rhombohedral BiFeO3 (R3c), -0.5% biaxial strain in the (0001) plane / PBE / net moment 0.00 μB/atom; vs lab value: BiFeO3 (perovskite): saturation moment per atom 0.01 μB (in a saturating field, 5 K, weak ferromagnetism of canted antiferromagnet, epitaxial film, SQUID magnetometry)
orthorhombic CrGaF₅ (Immm), ε_biax = +4.5% in the (010) plane / PBE / net moment 0.57 μB/atom
tetragonal Mo₃Fe₃Al₂C₂ (P4̄m2) / LAK / net moment 0.78 μB/atom
Cd4MnS5 (R3m), -2% biaxial strain in the (0001) plane / LDA+U / net moment 0.50 μB/atom
orthorhombic FeHf₂NbO₈ (Cmm2) / TPSS / net moment 0.25 μB/atom
Cs3MnNi2F9 (P63/mmc) / PBE+U / net moment 0.00 μB/atom
hexagonal CrPI (P6̄m2), at the lattice parameters of MoPI / optB88-vdW / net moment 0.99 μB/atom
orthorhombic HfV₂O₆ (C222), ε_biax = -1% in the (100) plane / vdW-DF-C09 / net moment 0.22 μB/atom
monoclinic MnFeGaAs (P2₁), ε_biax = +1.5% in the (010) plane / PBE / net moment 0.76 μB/atom
orthorhombic Re₃Co₃Pt₂ (Amm2) / LDA / net moment 0.49 μB/atom
MnFe2Ni3 (Pmmm) / PBEsol / net moment 1.35 μB/atom
orthorhombic FeCoPdRh (Pmmm) / PBE / net moment 1.39 μB/atom
cubic Cd₂Mn₂O₇ (Fd3̄m) / WC / net moment 0.36 μB/atom
triclinic Li₂NiW₂O₈ (P1̄), ε_biax = -1.5% in the (010) plane / HSE06 / net moment 0.15 μB/atom
hexagonal WVSe₄ (P6̄m2), [11̄00] axis strained uniaxially by -2.25% / LDA / net moment 0.11 μB/atom
Cr2PSb (P-6m2), on the lattice of Cr2PAs / r²SCAN+rVV10 / net moment 1.21 μB/atom